| Compound | Symmetry | Theory | Volume [Å³ per atom] |
|---|---|---|---|
| LaYO3 | #187 | HSE06 | 20.5 |
| Ca6PtAg | #38 | PET-OMat-S (machine-learned potential) | 32.5 |